r2SCAN+rVV10 run on PbCa2S3 (space group Cmcm) finished: average effective mass of the heavier carrier = 0.28 m0